DFT results

Hf2SnS4Se2 [Cm], sheet, 2 layers
functional: mTASK
remark: doubtful
electron affinity: 4.9 eV

Ru [Fm-3m], (110) surface, 16.0 Å film
functional: r2SCAN
density of states within about 0.2 eV of the Fermi level: 1.099 states/eV per atom

In6N2P3As [P3m1], C substituting for N (site 2 of 2), 1 in 8
functional: WC
remark: doubtful: the moment doesn't fit the electron count, so bands are partly filled on this k-mesh
net spin moment of the cell: 0.520 μB
largest spin moment on one atom: 0.088 μB

Ti2PtNiCu2Al2 [P-4m2, No. 115], neutral titanium-on-nickel antisite (TiNi), 32-atom supercell, elemental reference states
functional: SevenNet-0 (machine-learned potential)
formation energy: 0.7 eV

NaRhF6 [Fm-3m, No. 225]
functional: r2SCAN
remark: doubtful: the average over energy may be far from the value at the Fermi level itself, and can even change the other way
density of states within about 0.4 eV of the Fermi level: 0.512 states/eV per atom

U2SbAsSe2 [P21/m], (010) surface, 6.0 Å film
functional: LDA
remark: doubtful: it includes the strain energy of another functional's geometry
surface energy: 1.3 J/m²

TiNbWAl (110) surface [P4mm, No. 99], film 9.2 angstroms in thickness
functional: rev-vdW-DF2
remark: doubtful: it includes the strain energy of another functional's geometry
surface energy: 2.5 J/m²

Ag4CdGe2S7 [Cc, No. 9], substitutional zinc on the germanium site (ZnGe) (site 2 of 2), 1/4 substitution
functional: HSE06
theoretical gap between filled and empty levels: 0.000 eV

La8RuIrPt2 [P2/m], neutral Pt vacancy, 24-atom cell, from the pure elements
functional: PBEsol
formation energy: 2.5 eV

ordered YCd0.5Mg0.5AsO [P-4m2, No. 115]
functional: HSE06
electron effective mass: 1.13 electron masses

Pd3AgS4 [P42/m, No. 84]
functional: r2SCAN
lattice constant a: 6.663 Å
lattice constant c: 6.599 Å

Sr5Bi2O2 [P4/mmm, No. 123], substitutional lutetium on the strontium site (LuSr) (12-fold site), 1/20 substitution
functional: HSE06
theoretical widest gap near the Fermi level: 1.032 eV
theoretical gap between filled and empty levels: 0.000 eV

ordered Pb4SnSe2.5Te2.5 [P1, No. 1]
functional: PBEsol
lattice constant a: 4.412 Å
lattice constant b: 7.644 Å
lattice constant c: 18.21 Å

TbAgTe2 [P-421m, No. 113]
functional: LDA
remark: not the ground state
largest spin moment on one atom: 6.085 μB

NbMo3Se8 [P-6m2, No. 187], substitutional arsenic on the selenium site (AsSe) (site 2 of 4), 1/24 substitution
functional: rev-vdW-DF2
substitution energy: 1.4 eV

Li2AcBS4 (100) surface [I-42m, No. 121], film 12.6 angstroms in thickness
functional: PET-MAD-S 1.6 (machine-learned potential)
surface energy: 0.7 J/m²